Simulation summary

r²SCAN+rVV10 predicts that a parallel bilayer of CdCl2 in AbC CaB stacking (sites lettered from the bottom, anions in capitals) (remark: not checked against measurements) has an energy relative to AbC AbC stacking of 57.71 meV per unit cell and an interlayer spacing between the facing atomic planes of 3.643 Å.